Ni3Se4 (space group Fd-3m), +1% biaxial strain in the (001) plane; r²SCAN; D(E) averaged from about 0.4 eV below to about 0.4 eV above EF: 0.610 states/eV per atom; elastic strain energy: 1.735 meV atom⁻¹; mean in-plane normal stress in the tension-positive convention: 1.522 GPa
TiPdGe (space group Pnma), -1.5% biaxial strain in the (100) plane; vdW-DF3-opt1; D(E) averaged from about 0.4 eV below to about 0.4 eV above EF: 0.456 states/eV per atom